Simulation summary

* diffusion of molybdenum in bulk copper: r²SCAN (remark: this method missed its lab check) Em(Mo_Cu–V_Cu) 0.86 eV